Computed values

formula, space group, case, method, remark, result
monoclinic HfO2, -, As_Hf, r2SCAN meta-GGA, -, Bader charge of the As atom in charge state +1 2.76 e; Bader charge of the As atom in charge state -1 1.87 e
α-Si3N4, "P31c, trigonal", "As_Si, 6c Wyckoff site, 4 N neighbors, mean distance 1.74 Å", r2SCAN meta-GGA, -, Bader charge of the As atom in charge state +1 2.43 e; Bader charge of the As atom in charge state -1 1.49 e; Bader charge of the As atom in charge state -3 0.42 e
ferroelectric LiTaO3, "R3c, rhombohedral", As_i, r2SCAN meta-GGA, -, Bader charge of the As atom in charge state +5 2.85 e; Bader charge of the As atom in charge state -1 -0.14 e; Bader charge of the As atom in charge state -3 -1.10 e
B3 AlSb, -, As_Sb, r2SCAN+rVV10, -, Bader charge of the As atom in charge state 0 -2.02 e
wurtzite BeO, P63mc, As on Be's site, r2SCAN meta-GGA, -, Bader charge of the As atom in charge state -5 -2.15 e
ZnInGaO4, R3m, As on Zn's site, r2SCAN meta-GGA, this charge state isn't settled, Bader charge of the As atom in charge state +3 2.81 e; Bader charge of the As atom in charge state +1 1.80 e
4H-SiC, "P63mc, hexagonal", As_i, r2SCAN meta-GGA, the guest may have taken a host atom's site; this charge state isn't settled, Bader charge of the As atom in charge state +5 1.49 e; Bader charge of the As atom in charge state +2 -1.82 e; Bader charge of the As atom in charge state +1 -1.60 e; Bader charge of the As atom in charge state 0 -1.97 e; Bader charge of the As atom in charge state -1 -2.01 e
ScAl7N8, "Cm, monoclinic", "As_i, ordered alloy", r2SCAN meta-GGA, -, Bader charge of the As atom in charge state +5 2.22 e; Bader charge of the As atom in charge state +3 1.25 e; Bader charge of the As atom in charge state +1 -0.04 e; Bader charge of the As atom in charge state 0 -0.48 e; Bader charge of the As atom in charge state -1 -1.14 e